Computed values

Zr3C2 (space group C2/c) was studied in PBEsol, Reuss's bound at 300 K, where its PBEsol Reuss bulk modulus K_R at 300 K equals 161.6 GPa.
Sc7P3 (space group P63mc, hexagonal) was studied in PBEsol, Reuss's bound at 300 K, where its PBEsol Reuss bulk modulus K_R at 300 K equals 78.5 GPa.